Computed values

At the r2SCAN meta-GGA level, Mo3Fe in Cmmm shows a unscreened plasma energy of free electrons of 6.18 eV, a least unscreened plasma energy over polarisations of 3.40 eV, a lowest plasmon of 11.18 eV, a plasmonic quality −ε1/ε2 at 633 nm of 0.12, a sunlight absorbed by an opaque piece of 33 % and a daylight through a 10 nm film of 15 %.